DFT results

Formula & Case & Method & Remark & Energy of removal at the most favourable site found, using surface ligands where any are needed [eV] \\
\hline
initially bare Si0.5Ge0.5(100), with buckled dimers (p(2×2)), after adsorbing 4.9 HCl per nm² & removal of one surface atom as SiCl3(g), 1.23 nm^2 surface supercell & r2SCAN+rVV10 & not checked against measurements; a rebuilt layer, which a real surface needn't reach; an upper bound; one random arrangement of the alloy & 2.94 \\
initially bare amorphous Al2O3 slab with 2.7 O/nm² removed and 2 Cl added in place of each & removal of one surface atom as AlCl3(g), 1.11 nm^2 surface supercell & HSE06//r2SCAN+rVV10 & not checked against measurements; a rebuilt layer, which a real surface needn't reach; an upper bound; one patch of a glass that a learned potential made & 3.75 \\
initially clean Si(100)-p(2×2) with buckled dimers after adsorption of 5.1 HBr molecules per nm² & removal of one surface atom as SiBr4(g), 1.18 nm^2 surface supercell & rev-vdW-DF2//r2SCAN+rVV10 & not checked against measurements; a rebuilt layer, which a real surface needn't reach; an upper bound & 4.09 \\
initially bare amorphous InGaZnO4 slab with 3.4 O/nm² removed and 2 F added in place of each & removal of one surface atom as ZnF2(g), 1.16 nm^2 surface supercell & RPBE//r2SCAN+rVV10 & not checked against measurements; a rebuilt layer, which a real surface needn't reach; an upper bound; one patch of a glass that a learned potential made & 2.33 \\